Calculated properties

With r²SCAN+rVV10, we obtain for a shorted PbTiO<sub>3</sub>-based FeCAP (P4mm phase, (001) orientation) with Ir(001) electrodes (16 cation planes thick, ending in TiO2 below and PbO above, fcc Ir strained to fit the film, abrupt single-domain model, polarized away from the top interface, at the interface that the polarization points away from) (remark: not checked against measurements) an interfacial O–Ir contact density (O in the film, Ir in the electrode) of 6.6 per nm², a minimum d(O–Ir) across the interface (film O, electrode Ir) of 2.02 Å, an interatomic distance averaged over O(film)···Ir(electrode) contacts of 2.02 Å, an interfacial Pb–Ir contact density (Pb in the film, Ir in the electrode) of 6.6 per nm², a minimum d(Pb–Ir) across the interface (film Pb, electrode Ir) of 2.69 Å and an interatomic distance averaged over Pb(film)···Ir(electrode) contacts of 2.69 Å.